Crystal  Space group  System  Functional  Remark  Result
ScPt2In2  Pmmn  (101) surface  r2SCAN+rVV10  -  work function φ 4.27 eV
Ca2Hf7O16 (calcium hafnium oxide)  No. 148  -  r2SCAN, of the electrons alone, at long wavelengths  -  birefringence magnitude 0.016; refr. index 2.057
tetragonal Nb3Si  -  -  r2SCAN  -  total magnetic moment per atom 0.00 μ_B/atom
ordered In1.5Al0.5O3  No. 206  -  HSE06  -  calculated direct gap E_g^dir 3.28 eV; mass per unit volume 6.54 g/cm3; energy above the lowest-energy combination of other phases 71 meV/atom
Mn3FeGe2  Ibam  -  r2SCAN+rVV10  -  formation energy -0.18 eV per atom
Al2GeO4  No. 40  -  r2SCAN  -  formation energy -2.62 eV per atom
MgV2O6  C2/c  -  r2SCAN+U  -  ε_inf 3.65; lowest optic-mode frequency ω_opt,min 75 cm-1; ω_max(Γ) with LO–TO splitting 1053 cm-1; greatest of the three principal refractive indices 2.05; largest principal Born effective charge of V 5.77 e
Ga2Ti2O7 (gallium titanium oxide)  No. 14  -  r2SCANh  -  calculated direct gap E_g^dir 4.78 eV; calculated band gap with SOC 4.75 eV; mass per unit volume 4.21 g/cm3; energy above the lowest-energy combination of other phases 101 meV/atom
MgGa2SiN4  Pmn21  -  r2SCAN  -  ε_inf 4.68
PdCrSbO6  No. 102  -  r2SCAN+U  -  volume 10.7 Å³/atom
Hf2GeAs3  P-4m2  wavelength: 633, thickness: 10  r2SCAN  -  plasma energy (minimum over polarisation directions) 2.26 eV; plasma frequency anisotropy ω_p,mid/ω_p,max along the principal axes 1; power reflection coefficient at 633 nm 45 %; LSPR quality factor −ε′/ε″ (λ = 633 nm) 0.00; perceptual lightness L* 74; a* -2
Tl3NbSe4  I-43m  (110) surface  r2SCAN  may be polar  surface energy 0.47 J/m²